Relaxed structures from a DFT study of interstitial Cu at the As core of the perfect 60° dislocation in AlAs (F-43m)

They can include metastable forms and reference structures, such as a clean host or a free molecule. Learned potentials proposed many of the starting structures, and made any amorphous part.

The defect in the dipole's cell (Al288As288Cu, charge +2, net moment 0.6 μB), relaxed in r2SCAN:
577
Lattice="18.933 -19.7561 -0.9002 22.6942 19.7561 0.4501 0 0 16.0645" pbc="T T T"
As 24.822 -0.434 -0.282
As 23.031 -3.708 -0.022
Al 18.352 -2.904 -0.024
Al 25.339 -2.866 -0.022
Al 23.201 -6.172 0.117
As 16.124 -3.805 0.121
As 30.362 -3.427 0.141
As 20.654 -16.878 0.221
Al 23.02 -16.031 0.214
As 23.196 -13.565 0.233
Al 25.552 -12.761 0.237
As 25.619 -10.272 0.209
Al 20.945 -9.461 0.218
Al 27.961 -9.433 0.235
As 20.893 -6.998 0.154
As 27.976 -6.915 0.168
Al 16.304 -6.238 0.244
Al 30.315 -5.994 0.228
Al 16.128 -16.06 0.28
As 16.287 -13.604 0.343
Al 18.592 -12.76 0.274
As 18.641 -10.303 0.278
Al 14.075 -9.51 0.411
As 14.034 -7.081 0.443
Al 32.901 -2.767 0.447
As 11.182 -0.535 0.356
As 11.782 -10.306 0.534
Al 11.659 -2.986 0.538
As 40.473 -0.443 0.623
Al 9.478 -6.362 0.656
As 33.575 -0.367 0.712
Al 35.967 0.429 0.653
As 7.157 -7.048 0.751
As 9.475 -3.965 0.795
As 36.515 2.85 0.795
Al 5.165 -2.848 0.907
Al 34.485 7.037 0.916
Al 32.183 3.946 0.958
As 32.167 6.346 1.017
As 5.724 -0.427 1.094
Al 1.209 0.444 1.067
Al 8.129 0.358 1.105
As 8.803 2.763 1.123
As 29.921 3.117 1.069
Al 29.85 10.29 1.123
Al 11.292 3.442 1.179
As 11.314 5.995 1.189
Al 27.58 7.084 1.181
As 13.67 9.44 1.22
As 27.547 9.509 1.21
As 18.391 6.125 1.347
As 25.325 6.187 1.296
Al 13.649 6.917 1.269
Al 20.705 6.967 1.347
As 20.675 9.432 1.324
Al 16.017 10.264 1.296
Al 22.984 10.28 1.3
As 23.048 12.741 1.336
As 16.091 12.753 1.305
Al 25.353 13.602 1.298
As 16.201 2.782 1.37
As 23.211 2.854 1.445
Al 18.522 3.654 1.421
Al 25.455 3.74 1.351
Al 18.451 13.559 1.35
As 18.659 16.026 1.416
As 25.54 16.059 1.386
Al 21.033 16.877 1.425
As 14.478 -0.729 1.59
Al 16.653 0.329 1.599
As 21.354 -0.446 1.696
As 28.266 -0.368 1.717
Al 23.62 0.418 1.685
As 19.533 -3.725 2.011
As 26.626 -3.653 2.028
Al 21.812 -2.881 1.959
Al 30.252 0.919 2
As 24.408 -6.975 2.139
Al 28.971 -2.765 2.081
Al 19.54 -16.041 2.237
Al 22.047 -12.742 2.243
As 22.109 -10.275 2.228
Al 24.437 -9.452 2.209
Al 19.722 -6.182 2.159
Al 26.735 -6.133 2.154
Al 14.996 -3.023 2.175
As 17.211 -16.909 2.277
As 19.722 -13.582 2.276
As 29.123 -10.328 2.251
Al 17.501 -9.487 2.296
As 17.445 -7.04 2.259
As 31.486 -6.895 2.26
Al 15.189 -12.754 2.366
As 15.21 -10.316 2.406
Al 33.869 -6.144 2.407
Al 12.866 -6.306 2.463
As 12.768 -3.893 2.488
As 34.037 -3.661 2.462
Al 36.473 -2.875 2.528
Al 10.627 -9.548 2.564
As 10.6 -7.144 2.639
Al 39.397 0.415 2.639
As 37.025 -0.448 2.652
Al 6.054 -6.219 2.78
Al 8.444 -3.097 2.838
Al 32.652 0.692 2.759
Al 35.511 3.78 2.821
As 6.136 -3.784 2.894
As 33.219 3.061 2.94
As 35.587 6.207 2.906
Al 31.026 7.103 3.046
As 9.014 -0.727 3.115
As 2.294 -0.413 3.068
Al 4.665 0.449 3.106
As 5.225 2.875 3.118
Al 7.649 3.642 3.139
Al 28.771 3.906 3.105
As 7.777 6.128 3.145
As 30.993 9.511 3.112
As 12.646 2.694 3.2
As 28.734 6.314 3.172
Al 10.154 6.901 3.187
Al 12.509 10.327 3.211
Al 26.41 10.312 3.233
Al 14.971 3.621 3.344
As 14.874 6.11 3.294
Al 17.206 6.954 3.344
Al 24.168 7.004 3.307
As 17.19 9.433 3.311
As 24.125 9.456 3.3
Al 19.521 10.261 3.332
As 26.445 12.751 3.291
Al 13.143 0.225 3.384
As 26.603 2.904 3.362
Al 22.036 3.696 3.436
As 21.882 6.152 3.358
As 19.596 12.73 3.355
Al 21.925 13.573 3.353
As 22.135 16.034 3.424
Al 24.471 16.911 3.408
As 19.75 2.847 3.455
As 17.888 -0.459 3.666
As 24.821 -0.435 3.732
Al 20.156 0.404 3.671
Al 27.048 0.491 3.679
As 23.031 -3.708 3.996
Al 18.358 -2.884 4.001
Al 25.339 -2.865 3.993
Al 23.202 -6.171 4.134
As 20.655 -16.879 4.238
Al 23.023 -16.035 4.229
As 23.198 -13.568 4.248
Al 25.555 -12.766 4.247
As 25.62 -10.276 4.222
Al 20.944 -9.461 4.235
Al 27.964 -9.44 4.243
As 20.895 -6.998 4.174
As 27.977 -6.92 4.18
Al 30.315 -5.995 4.241
As 16.142 -3.817 4.179
As 30.361 -3.428 4.156
Al 16.126 -16.06 4.297
Al 18.59 -12.761 4.292
As 18.64 -10.304 4.3
Al 16.295 -6.249 4.281
As 16.286 -13.605 4.362
Al 14.072 -9.509 4.43
As 11.13 -0.646 4.359
As 14.02 -7.082 4.452
Al 11.633 -3.03 4.483
Al 32.901 -2.768 4.462
As 11.779 -10.308 4.553
As 40.479 -0.442 4.64
Al 9.461 -6.381 4.67
As 33.573 -0.367 4.728
Al 35.965 0.429 4.669
As 7.142 -7.062 4.768
As 9.45 -3.993 4.808
As 36.514 2.85 4.811
Al 5.166 -2.842 4.924
Al 34.484 7.035 4.935
Al 32.182 3.944 4.975
As 32.165 6.344 5.034
As 5.748 -0.427 5.11
Al 1.218 0.442 5.083
Al 8.176 0.356 5.109
As 8.846 2.764 5.136
As 29.919 3.116 5.086
Al 29.843 10.28 5.14
Al 11.355 3.458 5.195
As 11.328 6.004 5.205
Al 27.577 7.08 5.197
As 13.674 9.449 5.236
As 27.541 9.503 5.226
As 25.323 6.185 5.311
Al 13.66 6.929 5.282
As 20.682 9.443 5.34
Al 16.022 10.271 5.311
Al 22.989 10.286 5.317
As 16.093 12.758 5.32
Al 25.356 13.605 5.315
As 16.239 2.835 5.398
Al 18.553 3.68 5.443
Al 25.454 3.74 5.366
As 18.406 6.146 5.365
Al 20.717 6.979 5.364
As 23.051 12.745 5.352
Al 18.453 13.562 5.366
As 18.661 16.029 5.432
As 25.542 16.061 5.403
Al 21.037 16.878 5.442
As 14.413 -0.539 5.513
As 23.209 2.856 5.458
Al 16.661 0.387 5.62
As 21.365 -0.444 5.714
As 28.265 -0.368 5.734
Al 23.627 0.421 5.703
As 19.536 -3.721 6.03
As 26.626 -3.651 6.042
Al 21.816 -2.88 5.977
Al 30.251 0.919 6.019
Al 14.927 -2.916 6.105
Al 28.971 -2.764 6.096
As 22.109 -10.274 6.243
Al 24.437 -9.452 6.221
As 24.409 -6.974 6.154
Al 19.721 -6.178 6.176
Al 26.735 -6.131 6.165
As 17.21 -16.908 6.294
Al 19.539 -16.041 6.251
As 19.721 -13.582 6.293
Al 22.046 -12.741 6.255
As 29.124 -10.319 6.264
Al 17.501 -9.487 6.319
As 17.446 -7.04 6.286
As 31.487 -6.889 6.276
Al 15.189 -12.751 6.385
As 15.208 -10.312 6.426
Al 33.87 -6.141 6.423
Al 12.871 -6.278 6.47
As 12.747 -3.856 6.474
As 34.038 -3.658 6.478
Al 36.473 -2.873 6.543
Al 10.63 -9.536 6.581
As 10.606 -7.129 6.655
As 37.024 -0.446 6.667
Al 39.397 0.416 6.653
Al 6.054 -6.215 6.797
Al 8.446 -3.094 6.848
Al 32.652 0.692 6.776
Al 35.512 3.779 6.838
As 6.138 -3.778 6.912
As 35.588 6.206 6.924
As 33.219 3.061 6.957
As 9.009 -0.717 7.148
As 2.307 -0.412 7.086
Al 4.684 0.447 7.117
As 5.236 2.876 7.13
Al 7.664 3.642 7.139
Al 28.772 3.908 7.121
Al 31.028 7.107 7.063
As 30.996 9.516 7.128
As 12.657 2.745 7.244
As 7.781 6.13 7.156
As 28.735 6.317 7.189
Al 10.155 6.912 7.193
Al 12.51 10.336 7.224
As 14.882 6.132 7.313
Al 24.173 7.008 7.325
As 17.196 9.445 7.328
As 24.128 9.46 7.318
Al 19.527 10.268 7.349
Al 26.413 10.314 7.25
As 26.446 12.754 7.309
Al 13.13 0.291 7.4
As 26.604 2.905 7.378
Al 14.991 3.65 7.368
As 21.889 6.159 7.376
Al 17.216 6.969 7.361
As 19.6 12.736 7.372
Al 21.929 13.577 7.37
As 22.141 16.037 7.442
Al 24.478 16.913 7.426
As 19.764 2.857 7.476
Al 22.047 3.703 7.455
As 17.895 -0.444 7.67
Al 20.165 0.413 7.68
Al 27.049 0.493 7.698
As 24.823 -0.434 7.752
As 23.034 -3.707 8.013
Al 18.344 -2.874 8.007
Al 25.342 -2.865 8.011
As 16.099 -3.748 8.133
As 20.656 -16.879 8.25
Al 23.021 -16.032 8.234
As 25.62 -10.271 8.234
Al 27.959 -9.421 8.248
As 20.895 -6.996 8.19
As 27.976 -6.907 8.192
Al 23.203 -6.171 8.15
As 30.363 -3.424 8.172
Al 16.127 -16.058 8.314
As 23.197 -13.566 8.259
Al 18.592 -12.76 8.31
Al 25.552 -12.761 8.254
As 18.643 -10.303 8.319
Al 20.946 -9.46 8.251
Al 16.279 -6.197 8.278
Al 30.317 -5.99 8.256
As 16.286 -13.602 8.38
Al 14.072 -9.492 8.446
As 11.133 -0.62 8.379
As 14.017 -7.059 8.465
Al 11.632 -3.002 8.484
Al 32.903 -2.766 8.478
As 11.783 -10.302 8.568
Al 9.465 -6.365 8.686
As 33.574 -0.366 8.744
As 40.478 -0.442 8.653
Al 35.966 0.43 8.686
As 7.148 -7.053 8.784
As 9.457 -3.973 8.825
As 36.514 2.851 8.828
Al 5.175 -2.836 8.944
Al 32.183 3.947 8.991
Al 34.486 7.04 8.95
As 5.759 -0.42 9.138
Al 1.216 0.443 9.093
Al 8.191 0.376 9.139
As 29.92 3.12 9.103
As 32.168 6.348 9.05
As 8.845 2.785 9.154
Al 11.344 3.501 9.209
As 11.323 6.037 9.221
Al 27.58 7.084 9.215
As 27.545 9.508 9.243
Al 29.847 10.287 9.156
As 25.326 6.188 9.329
Al 13.661 6.948 9.296
As 13.675 9.463 9.252
Al 16.025 10.278 9.328
Al 22.993 10.29 9.334
As 16.095 12.764 9.337
Al 25.36 13.609 9.333
As 16.249 2.85 9.418
Al 25.458 3.742 9.384
As 18.412 6.156 9.381
Al 20.723 6.986 9.381
As 20.686 9.448 9.357
As 23.055 12.749 9.37
Al 18.455 13.565 9.383
As 18.662 16.031 9.448
As 25.55 16.064 9.423
As 14.451 -0.529 9.475
As 23.214 2.858 9.478
Al 18.563 3.693 9.461
Al 21.037 16.879 9.457
Al 16.689 0.406 9.628
As 21.357 -0.44 9.733
Al 23.623 0.422 9.721
As 28.268 -0.366 9.75
As 19.528 -3.715 10.036
Al 21.81 -2.877 9.989
Al 30.253 0.922 10.034
As 26.628 -3.652 10.061
Al 14.937 -2.903 10.117
Al 28.973 -2.763 10.113
Al 24.441 -9.452 10.237
As 24.412 -6.975 10.17
Al 19.718 -6.173 10.189
Al 26.738 -6.132 10.185
As 17.212 -16.91 10.308
Al 19.542 -16.043 10.266
As 19.726 -13.585 10.307
Al 22.05 -12.742 10.271
As 22.113 -10.276 10.258
As 29.116 -10.283 10.271
Al 17.497 -9.47 10.327
As 17.435 -7.016 10.282
As 31.488 -6.883 10.293
Al 15.189 -12.743 10.4
As 15.207 -10.3 10.441
Al 33.872 -6.138 10.44
Al 12.872 -6.259 10.486
As 12.75 -3.828 10.481
As 34.039 -3.657 10.495
Al 10.635 -9.532 10.595
Al 36.474 -2.872 10.56
As 10.613 -7.123 10.666
As 37.026 -0.446 10.683
Al 39.398 0.416 10.669
Al 6.066 -6.203 10.815
Al 32.653 0.694 10.792
As 6.165 -3.761 10.932
Al 8.477 -3.07 10.873
Al 35.512 3.783 10.854
As 35.589 6.211 10.94
As 33.22 3.064 10.973
As 2.293 -0.41 11.1
Al 4.661 0.457 11.123
As 5.222 2.883 11.143
Al 7.641 3.656 11.147
Al 28.773 3.91 11.139
Al 31.031 7.111 11.079
As 31.001 9.521 11.144
As 9.007 -0.658 11.231
As 7.772 6.143 11.168
As 28.738 6.319 11.206
Al 10.131 6.966 11.184
Al 12.512 10.345 11.241
Al 13.214 0.366 11.324
As 12.644 2.799 11.256
As 14.883 6.149 11.328
Al 24.174 7.011 11.342
As 17.197 9.45 11.345
As 24.132 9.463 11.335
Al 26.417 10.321 11.267
As 26.457 12.762 11.326
As 26.606 2.906 11.396
Al 14.993 3.673 11.377
As 21.889 6.16 11.394
Al 17.219 6.975 11.377
Al 19.528 10.27 11.365
As 19.6 12.737 11.389
Al 21.929 13.578 11.386
Al 24.474 16.914 11.44
As 19.763 2.858 11.494
Al 22.048 3.703 11.473
As 22.139 16.038 11.458
As 17.874 -0.441 11.7
Al 20.153 0.413 11.702
Al 27.05 0.494 11.714
As 24.824 -0.434 11.767
As 23.031 -3.708 12.024
Al 18.356 -2.87 12.023
Al 25.34 -2.866 12.026
As 16.113 -3.748 12.141
As 20.896 -6.998 12.199
As 27.977 -6.912 12.216
Al 23.203 -6.172 12.164
As 30.363 -3.425 12.19
As 20.655 -16.878 12.268
Al 16.129 -16.059 12.327
Al 23.019 -16.03 12.256
As 23.198 -13.564 12.279
Al 18.593 -12.76 12.32
Al 25.553 -12.759 12.276
As 18.643 -10.302 12.323
As 25.62 -10.27 12.254
Al 20.947 -9.462 12.264
Al 27.961 -9.429 12.279
Al 16.287 -6.2 12.294
Al 30.316 -5.991 12.276
As 11.253 -0.625 12.281
As 16.288 -13.604 12.391
Al 14.072 -9.482 12.463
As 14.017 -7.043 12.483
Al 11.674 -3.045 12.534
Al 32.902 -2.766 12.495
As 11.785 -10.296 12.584
Al 9.479 -6.367 12.698
As 40.475 -0.442 12.67
Al 35.967 0.429 12.701
As 7.158 -7.048 12.8
As 9.48 -3.97 12.841
As 33.575 -0.366 12.76
As 36.516 2.851 12.843
Al 5.17 -2.842 12.958
Al 32.185 3.95 13.008
Al 34.488 7.044 12.967
As 5.718 -0.414 13.146
Al 1.211 0.445 13.112
As 29.922 3.121 13.12
As 32.169 6.351 13.067
Al 8.107 0.404 13.208
As 8.812 2.806 13.167
Al 11.279 3.642 13.179
As 11.295 6.127 13.207
Al 27.581 7.086 13.23
Al 29.851 10.291 13.172
As 25.327 6.188 13.345
Al 13.661 6.953 13.315
As 13.675 9.466 13.271
As 27.549 9.511 13.259
Al 16.024 10.277 13.346
Al 22.99 10.287 13.35
Al 25.358 13.607 13.348
As 16.239 2.842 13.421
Al 25.457 3.742 13.401
As 18.403 6.149 13.399
Al 20.717 6.981 13.398
As 20.682 9.443 13.373
As 23.053 12.747 13.386
As 16.095 12.763 13.355
Al 18.454 13.564 13.4
As 25.545 16.064 13.436
As 14.405 -0.515 13.487
As 23.213 2.856 13.495
Al 18.558 3.686 13.479
As 18.661 16.03 13.465
Al 21.035 16.879 13.474
As 21.359 -0.446 13.744
Al 16.664 0.409 13.668
Al 23.624 0.42 13.735
As 28.268 -0.366 13.767
As 19.533 -3.726 14.049
Al 21.812 -2.882 14.004
As 26.627 -3.652 14.077
Al 28.972 -2.763 14.13
Al 30.253 0.923 14.054
As 24.409 -6.975 14.187
Al 19.723 -6.183 14.2
Al 26.736 -6.132 14.203
Al 14.99 -2.938 14.152
As 17.212 -16.909 14.324
Al 19.541 -16.04 14.284
As 19.723 -13.582 14.323
Al 22.048 -12.741 14.29
As 22.11 -10.274 14.275
As 29.119 -10.307 14.305
Al 17.502 -9.484 14.337
Al 24.438 -9.452 14.256
As 17.444 -7.036 14.29
As 31.487 -6.888 14.311
Al 15.19 -12.75 14.411
As 15.21 -10.31 14.449
Al 12.213 0.471 14.424
Al 12.897 -6.274 14.532
Al 33.87 -6.141 14.457
As 12.775 -3.814 14.546
As 34.037 -3.659 14.511
Al 10.64 -9.524 14.613
Al 36.473 -2.873 14.576
As 10.624 -7.11 14.686
As 37.025 -0.447 14.7
Al 39.397 0.416 14.686
Al 6.058 -6.218 14.829
Al 32.654 0.692 14.808
As 6.146 -3.781 14.943
Al 8.455 -3.102 14.883
Al 35.513 3.78 14.869
As 33.221 3.062 14.988
As 35.589 6.208 14.954
As 2.286 -0.412 15.118
Al 31.033 7.115 15.095
As 9.004 -0.729 15.19
Al 4.651 0.457 15.153
As 12.51 2.815 15.151
As 5.221 2.882 15.165
Al 7.64 3.663 15.181
Al 28.774 3.912 15.154
As 7.772 6.144 15.195
As 28.74 6.322 15.221
Al 10.142 6.931 15.246
As 31.005 9.527 15.16
As 14.849 6.082 15.343
As 24.127 9.457 15.35
Al 12.51 10.337 15.264
Al 26.412 10.313 15.282
As 26.449 12.753 15.341
As 26.606 2.907 15.411
Al 14.943 3.579 15.375
As 21.883 6.151 15.409
Al 17.19 6.94 15.395
Al 24.169 7.005 15.358
As 17.183 9.423 15.36
Al 19.516 10.255 15.382
As 19.593 12.726 15.404
Al 21.923 13.571 15.402
As 19.754 2.844 15.509
Al 22.039 3.695 15.489
As 22.135 16.033 15.473
Al 24.469 16.912 15.456
Cu 13.434 -1.275 15.6
As 17.878 -0.474 15.699
Al 20.151 0.399 15.71
Al 27.048 0.493 15.729
